{"formula": "monoclinic ZnCd2PbSe4", "sg": "No. 6", "case": "Pm-ordered, unlike-pair fraction 46%", "xc": "r2SCAN meta-GGA", "energy relative to the Pm order with 62% unlike pairs [meV/atom]": -16.58}